DFT results

compound	space group	method	result
BaLaMnSnO6	No. 8	r²SCAN+U	first-neighbor distance r(Mn–O) 1.94 Å; first-neighbor distance r(Sn–O) 2.02 Å; first-neighbor distance r(La–O) 2.40 Å; first-neighbor distance r(Ba–O) 2.60 Å
ZnMoF6	No. 148	r²SCAN+U	J_s 0.22 T
BaIr2P2	No. 139	DFT-r2SCAN	V_zz at the Ba nucleus -8.01 ×10²¹ V/m²; Ba quadrupolar asymmetry parameter η_Q 0.00; Ba quadrupolar coupling magnitude 45.7 MHz; max. NQR freq. (Ba) 22.9 MHz; V_zz at the P nucleus -3.51 ×10²¹ V/m²; P quadrupolar asymmetry parameter η_Q 0.00
rubidium tetrafluoroborate (RbBF4)	No. 63	DFT-r2SCAN	energy separation ΔE to the next valence band 0.00 eV
CoNi6Rh2	No. 12	DFT-r2SCAN	magnetization M 0.89 μB/atom
Na2AgAsS4	I-4	DFT-HSE06	computed lowest direct bandgap 2.14 eV; computed band gap in the presence of spin-orbit coupling 2.13 eV
thallium(I) sulfide (Tl2S)	No. 146	r²SCAN+rVV10 shifted to the HSE06 gap	computed absorption onset relative to the band gap 0.20 eV; direct absorption edge (α = 10 μm⁻¹) 1.80 eV; absorption coefficient at 589 nm from direct transitions 22 per μm; ideal solar cell efficiency for a 0.5 μm thick absorber with direct absorption only 26.3 %
Ag2CuSn	No. 123	DFT-r2SCAN	mean atomic volume 17.3 Å³ per atom